Mg2Ir3Si [R-3m] by DFT-r2SCAN -> ρ<sub>calc</sub> 11.66 g/cm^3, energy above the convex hull of competing phases 83 meV atom⁻¹, density of states at the Fermi level 0.74 per eV per atom
Sb2Te3 [R-3m], Cd on Sb's site by the study of a defect (r²SCAN+rVV10, against HSE06's band edges) -> defect formation energy E<sub>f</sub> (E<sub>F</sub> at midgap, most favorable chemical potentials) -0.15 eV
Cu<sub>3</sub>Al [#129] by DFT-r2SCAN -> net magnetization 0.00 μB/atom
Zn<sub>3</sub>Al<sub>2</sub>Se<sub>6</sub> [#146] by r²SCAN+rVV10, with faces that a learned potential relaxed and DFT didn't -> formation energy of a 5 nm nanoparticle from MLIP-relaxed slabs (no DFT relaxation) -0.773 eV per atom
Zn<sub>2</sub>OS [#122] by r²SCANh -> calculated VBM–CBM gap 2.44 eV; vs measured: ZnO0.5S0.5 (alloy): band gap 2.6 eV (films by pulsed laser deposition and ALD)
Ti<sub>3</sub>NbTl<sub>2</sub>C<sub>2</sub> [#156], (01-11)-oriented surface by r²SCAN+rVV10 -> surface energy γ 2.16 J/m^2
hexagonal tantalum heminitride [#162], (0001)-oriented surface, slab: large by DFT-r2SCAN -> energy of fluorine adsorption with the regularized-restored SCAN (r²SCAN) functional -2.161 eV
Sc<sub>2</sub>PtSi [#38] by r²SCAN+rVV10 -> ΔE<sub>f</sub> -1.09 eV per atom